Calculated properties

With PBEsol, we obtain for a neutral missing antimony atom (VSb) in rhombohedral AlGa3P3Sb in No. 160 (supercell size: 32 atoms, reference: pure elements) (remark: doubtful) an E_form of 1.66 eV.

With r2SCAN+D3(BJ), we obtain for a neutral native tin interstitial (Sn(i)) in monoclinic Sn3Ge8Si in No. 8 (supercell size: 36 atoms, reference: pure elements) (remark: doubtful) an E_form of 3.05 eV.